First-principles data

| crystal | symmetry | system | method | share of the heat-carrying phonons' scattering that is by four-phonon collisions at 300 K by the Boltzmann equation in r2SCAN+U [%] | free path beyond which half of the heat is carried at 300 K by the Boltzmann equation in r2SCAN+U [nm] |
|---|---|---|---|---|---|
| Co2V2O7 | P21/c | temperature: 300 | r²SCAN+U | 4.3 | 51.4 |
| Cu2BaO4 | Pnma, No. 62 | temperature: 300 | r²SCAN+U | 11.1 | 11.9 |
| Ti2BiGdO7 | P2_1, No. 4 | temperature: 300 | r²SCAN+U | 17.0 | 21.7 |
| VMg4O5 | I4/m, No. 87 | temperature: 300, grain: 20 | r²SCAN+U | 5.9 | 72.1 |